| crystal | space group | system | theory | remark | result |
|---|---|---|---|---|---|
| monoclinic hafnium oxide | P2_1/c | hafnium-site yttrium paired with hafnium-site tantalum, in its lowest form at each charge | DFT-HSE06 | not checked against measurements | Ω_rel for q = -1 with EF at the valence-band maximum 5.1 Å^3; relaxation volume ΔV_rel of the -1 charge state, Fermi energy at the conduction band edge 5.1 Å^3 |
| monoclinic zirconia | - | oxygen-site vacancy paired with oxygen-site chlorine, charge +1, on the O site with 3 Zr at 2.05 to 2.16 Å, atom: Zr with 5 O at 2.06 to 2.24 Å and 1 Cl at 2.53 Å, 2.1 Å from the defect | r2SCAN ΔSCF | such values missed their lab check, which had only other elements | Zr 3d XPS chemical shift relative to the defect-free host -0.65 eV; initial-state contribution to the Zr 3d core-level shift relative to the perfect crystal 0.15 eV; screening contribution to the Zr 3d binding-energy shift with respect to the pristine crystal -0.80 eV |
| reaction Al(C2H5)3Cl* + ZrCp2Cl* → Zr(C2H5)Cp2Cl* + Al(C2H5)2Cl* on Al-terminated D023-ZrAl3(110) | - | - | rev-vdW-DF2 | this method puts whole depositions too far uphill | energy change of the surface reaction, each species adsorbed on its own 0.07 eV |
| rutile GeO2 | P42/mnm | Au on Ge's site, net spin 0 μB at charge +1 and 1 μB at charge 0, in a metastable form at charge 0 | DFT-r2SCAN | such values missed their lab check | lattice relaxation energy in charge state +1, starting from the relaxed structure of charge state 0 0.99 eV; HR factor, q = +1, starting at the q = 0 geometry 15; effective vibrational energy ħΩ of the charge +1 state along the +1/0 configuration coordinate 60 meV; lattice relaxation energy in charge state 0, starting from the relaxed structure of charge state +1 0.99 eV; HR factor, q = 0, starting at the q = +1 geometry 15; effective vibrational energy ħΩ of the charge 0 state along the +1/0 configuration coordinate 57 meV |